{"formula": "isolated W atom on Cu(100) precovered with 1/4 monolayer of N", "xc": "transition-state theory on PBEsol", "remark": "not checked against measurements; the adatom is metastable, as it's lower once it enters or rearranges the surface; the added element's arrangement is assumed; the prefactor is assumed, and may be tenfold off", "site-to-site jump frequency per path along the easiest direction at 25 °C [s⁻¹]": 1e-15, "site-to-site jump frequency per path along the easiest direction at 100 °C [s⁻¹]": 4.9e-10, "site-to-site jump frequency per path along the easiest direction at 250 °C [s⁻¹]": 0.0016, "site-to-site jump frequency per path along the easiest direction at 400 °C [s⁻¹]": 6.9}